Nd5Co19B6 (space group P6/mmm) by r²SCAN => spectral width of the hyperbolic regime 0.00 eV, mean imaginary dielectric constant ε₂ due to interband transitions at wavelengths of 800 to 2500 nm 48
TmRuGa3 (space group Pm-3m, #221) by r²SCAN => average Bader charge of Tm 1.53 e, average Bader charge of Ru -1.02 e, average Bader charge of Ga -0.17 e
ScRh2B3 (space group Cmcm) by r²SCAN => V_zz(Sc) 0.52 ×10²¹ V/m², Sc quadrupolar asymmetry parameter η_Q 0.58, magnitude of the Sc quadrupole coupling constant 2.78 MHz, highest zero-field quadrupole resonance frequency of the Sc nuclei 0.575 MHz
C8H14N2O7S2 (space group P2/c, #13) by r²SCAN+rVV10 => energy above hull (E_hull) 315 meV atom⁻¹, cohesive energy 4.34 eV atom⁻¹, mass per unit volume 1.59 g cm⁻³